With SevenNet-l3i5 (machine-learned potential), we obtain for ZrNi2In5 (I4/mmm) an elastic constant C44 of 16.04 GPa, a Poisson's ratio (Hill average) of 0.416, a longitudinal speed of sound in a polycrystal of 3.700 km/s, a transverse speed of sound in a polycrystal of 1.403 km/s and an elastic Debye temperature of 176.8 K.

With MACE-MPA-0 (machine-learned potential), we obtain for the (100) surface of SrCaSi4 (I-4m2) (4.3 Å film) a surface energy of 0.75 J/m2.

Calculations on ordered Sn0.4Si0.2Ge0.4 (Cm) with rev-vdW-DF2 yield a density of states within about 0.4 eV of the Fermi level of 0.096 states/eV per atom.

With r2SCAN+D3(BJ), we obtain for a sheet of orthorhombic CuGeO3 (Pmma) (2 layers) (remark: not the ground state) an ionization energy of 6.71 eV.

Calculations on the (311) surface of L12 Pt3In (Pm-3m) (6.0 Å film) with HSE06 yield a calculated band gap of 0.00 eV. Experiment gives bulk Pt3In (Cu3Au type, Pm-3m) a band gap of 0 eV (a metal, no gap).

Calculations on a (11-20)-oriented surface of Ir-Rh-Co compound Ir2RhCo3 (P3m1) (7.9 Å film) with MACE-MPA-0 (machine-learned potential) yield a surface energy of 2.38 J/m2.

Calculations on a (101)-oriented surface of lanthanum cobalt antimonide (LaCoSb2) (P4/nmm) (8.0 Å film) with PBEsol yield a surface energy of 0.83 J/m2.

Calculations on a (100)-oriented surface of indium bismuth telluride (InBi3Te4) (I4/mmm) (9.6 Å film) with HSE06 (remark: doubtful: it includes the strain energy of another functional's geometry) yield a surface energy of 0.17 J/m2.

With PBEsol, we obtain for a (001)-oriented surface of Mg-Bi compound MgBi2 (C2/m) (8.6 Å film) a surface energy of 0.30 J/m2.

Calculations on a (110)-oriented ordered Si0.5Ge0.25Sn0.25 surface (Fmm2) (13.0 Å film, hydrogen-capped) with HISS yield an electron affinity of 3.70 eV.

With LDA, we obtain for the (10-11) surface of Nb6Ru7 (R-3m) (13.1 Å film) (remark: doubtful: it includes the strain energy of another functional's geometry) a surface energy of 2.95 J/m2.

Calculations on Se-site P (site 3 of 4) in Cd5MgSe4Te2 (P3m1) (1 in 12) with r²SCAN yield a lattice constant a of 4.389 Å, a lattice constant c of 21.77 Å, a mean distance from the doped site to its 4 nearest neighbours of 2.509 Å and a change in volume per atom of -0.918 %.